{"compound": "La2BrCl2", "space_group": "No. 12", "method": "r2SCAN+rVV10", "density [g/cm³]": 4.54, "energy above competing phases [meV/atom]": 49, "cohesive energy [eV/atom]": 4.64}
{"compound": "SnKSb", "space_group": "No. 186", "method": "r²SCAN", "density [g/cm³]": 4.20, "energy above competing phases [meV/atom]": -42}